At the DFT (r2SCAN) level, Ce1 Co5 P3 (space group Pnma) shows a calculated minimum direct energy gap of 0.07 eV. According to DFT (r2SCAN), Nb$_{2}$NiPd (space group P4/mmm) has a niobium 4d occupation number per atom of 4.3, an occupied Nb 4d band center relative to the Fermi level of -2.30 eV, a nickel 3d occupation number per atom of 8.8, an occupied Ni 3d band center relative to the Fermi level of -1.89 eV, a palladium 4d occupation number per atom of 9.1 and an occupied Pd 4d band center relative to the Fermi level of -4.00 eV. According to DFT (r2SCAN), Zr$_{4}$PdZn$_{3}$ (space group P4/mmm) has an unscreened plasma frequency of 2.80 eV, an rms electron group velocity at E$_{F}$ of 3.37 ×10⁵ m/s, an interconnect figure of merit ρλ of 23.1 ×10⁻¹⁶ Ω m², an ω$_{p}$,min of 2.02 eV, a maximum plasma energy ħω_p of 3.12 eV and a ρλ along the most favorable axis of 19.1 ×10⁻¹⁶ Ω m². At the r²SCAN+rVV10 shifted to the HSE06 gap level, RbICl$_{6}$ (space group C2/c) shows a lowest photon energy with direct absorption coefficient α$_{dir}$ ≥ 1 μm⁻¹ of 3.03 eV, a calculated absorption onset energy minus bandgap of 0.16 eV, a lowest photon energy with direct absorption coefficient α$_{dir}$ ≥ 10 μm⁻¹ of 3.09 eV, a direct contribution to the absorption coefficient at 589 nm of 0.00 per μm and an ideal solar cell efficiency η (thickness L = 0.5 μm, direct absorption) of 3.9 %. At the DFT (r2SCAN) level, YMnRuP$_{2}$ (space group I$\bar{4}$m2) shows a shortest P–P distance of 2.33 Å, a shortest Mn–P bond length of 2.37 Å, a shortest Ru–P bond length of 2.37 Å and a shortest Y–P bond length of 3.00 Å. At the r²SCAN+rVV10 level, Mg5ZnCl12 (space group C2/m) shows a m*$_{DOS}$,h of 8.2 m₀, an effective DOS N$_{v}$ (T = 300 K) of 5.9e+20 per cm³ and an energy separation between the two highest valence bands of 0.00 eV. At the r²SCAN+rVV10 level, CaPb$_{3}$Br$_{8}$ (space group R$\bar{3}$m) shows a shortest Ca–Br bond length of 2.92 Å and a shortest Pb–Br bond length of 3.03 Å. According to DFT (r2SCAN), Nb$_{2}$WMn (space group P4/mmm) has an interband imaginary permittivity ε″ at 3 eV of 20 and an interband imaginary permittivity ε″ at 5 eV of 17.